Calculated properties

According to r²SCAN+rVV10 on rescaled r²SCAN geometries, an interstitial bromine atom in iridium monosilicide (IrSi) (Pnma) (kick-out configuration with Br on the Si site, in equilibrium with 1 bar Br$_{2}$, provided no compound precipitates) (remark: not checked against measurements; the lowest interstitial has a host atom off its site, which may take a high barrier to reach; the small cell strains the interstitial, raising its energy) has a log₁₀ solubility of Br (Br/host atomic ratio) at 100 °C of -82.3, a log₁₀ solubility of Br (Br/host atomic ratio) at 400 °C of -47.5 and a log₁₀ solubility of Br (Br/host atomic ratio) at 800 °C of -31.3.